Simulation summary

Q: What does r²SCAN and r²SCAN+rVV10 give for Mo3Te2Se4 (space group P-6m2, #187)?
A: The max. polar LO freq. is 347 cm^-1.

Q: What does DFT-r2SCAN give for Ga4GeS7 (space group Pc, #7)?
A: The max. polar LO freq. is 415 cm^-1.

Q: What does r²SCAN and r²SCAN+rVV10 give for Ba3LaScS6 (space group R-3c, #167)?
A: The max. polar LO freq. is 336 cm^-1.

Q: What does r²SCAN and r²SCAN+rVV10 give for tungsten sulfoselenide (WSeS) (space group P-3m1, #164)?
A: The max. polar LO freq. is 420 cm^-1.

Task: estimate the r²SCAN and r²SCAN+rVV10 result for vacancy-ordered double perovskite Cs2TeBr6 (space group Fm-3m).
Answer: max. polar LO freq. 220 cm^-1

Task: estimate the DFT-r2SCAN result for Na2CuP (space group Cmcm, #63).
Answer: max. polar LO freq. 396 cm^-1

Q: What does DFT-r2SCAN give for bismuth tungstate (Bi2WO6) (space group Pca2_1, #29)?
A: The max. polar LO freq. is 985 cm^-1.

Task: estimate the r²SCAN and HSE06 result for potassium hexafluoroiridate(IV) (K2IrF6) (space group P-3m1, #164).
Answer: max. polar LO freq. 616 cm^-1

Task: estimate the r²SCAN+U and HSE06 result for lanthanum chromite (LaCrO3) (space group R-3c, #167).
Answer: max. polar LO freq. 726 cm^-1

Q: What does DFT-r2SCAN give for Li3AlN2 (space group Ia-3)?
A: The max. polar LO freq. is 860 cm^-1.

Task: estimate the r²SCAN and r²SCAN+rVV10 result for Pt2SnO6 (space group C2/m, #12).
Answer: max. polar LO freq. 644 cm^-1

Q: What does r²SCAN+U and HSE06 give for barium cobalt vanadate (BaCo2V2O8) (space group R-3, #148)?
A: The max. polar LO freq. is 965 cm^-1.

Q: What does r²SCAN and r²SCAN+rVV10 give for SiAsS (space group P-1, #2)?
A: The max. polar LO freq. is 550 cm^-1.

Q: What does DFT-r2SCAN give for Ba3WO6 (space group P-1)?
A: The max. polar LO freq. is 797 cm^-1.

Task: estimate the r²SCAN and r²SCAN+rVV10 result for Sr4TeS3 (space group R-3m).
Answer: max. polar LO freq. 275 cm^-1

Q: What does DFT-r2SCAN give for Au3SbS3 (space group R3c, #161)?
A: The max. polar LO freq. is 356 cm^-1.